Computed values

Task: estimate the r²SCAN result for O at the Ir Σ3 (111)[1-10] symmetric tilt GB (fcc) (solute coverage of one atom per 0.77 nm²) (remark: this method missed its lab check).
Answer: ΔE_seg for the most stable segregation site, bulk Ir substitutional reference (negative = attractive) -0.19 eV